{"formula": "As1 Cl1 I2 Zn3", "sg": "Pm, No. 6", "xc": "r2SCAN+rVV10", "electrons per atom (filled shells, Zn 3d)": 10, "band centre from the valence band top (filled shells, Zn 3d) [eV]": -6.84, "electrons per atom (filled shells, As 4s)": 1.8, "band centre from the valence band top (filled shells, As 4s) [eV]": -10.47, "electrons per atom (filled shells, As 4p)": 4.6, "band centre from the valence band top (filled shells, As 4p) [eV]": -1.98}
{"formula": "CsIrTeO6", "sg": "Imma", "xc": "r²SCAN", "electrons per atom (filled shells, Te 5p)": 1.3, "band centre from the valence band top (filled shells, Te 5p) [eV]": -6.80, "electrons per atom (filled shells, O 2p)": 4.9, "band centre from the valence band top (filled shells, O 2p) [eV]": -3.73}